Calculated properties

Ca3BeF8 (space group Cmmm) | DFT-PBE | density: 3.023 g/cm^3 | average nearest-neighbor distance ⟨d_NN⟩: 2.065 Å | a-axis lattice constant: 6.872 Å | b lattice parameter: 10.62 Å | unit-cell edge length c: 4.234 Å | avg. NN distance at the Be site (8 neighbors): 2.150 Å
manganese disulphide (space group Pa-3) | DFT-PBEsol | density: 4.920 g/cm^3 | average nearest-neighbor distance ⟨d_NN⟩: 2.255 Å | a-axis lattice constant: 5.437 Å | shortest interatomic distance involving Mn: 2.264 Å; vs lab value: MnS2 (hauerite, Pa-3): density 3.46 g/cm³ (specific gravity)